| crystal | symmetry | system | functional | result |
|---|---|---|---|---|
| Ga$_{3}$Y$_{2}$LaN$_{6}$ | C2 | - | PBEsol | formation energy -1.06 eV per atom |
| Ni$_{7}$Pd$_{2}$Fe | P2/m | Co incorporated on the Pd sublattice (CoPd), substitution level 1/6 | r2SCAN | ΔE$_{sub}$ -0.13 eV |